DFT results

Task: estimate the hybrid DFT (HSE06) result for interstitial H near the interface of Si0.75Ge0.25 strained to Si(001) (8.3 Å into the Si0.75Ge0.25 from interface 1, bonded to 2 Si at charge +1, bonded to 1 Si at charge -1) (remark: one site in one model; a metastable level; this method missed its lab check).
Answer: defect level (0/-1) above EV of silicon 0.48 eV and energy from the 0/-1 defect level up to the conduction band minimum of silicon 0.65 eV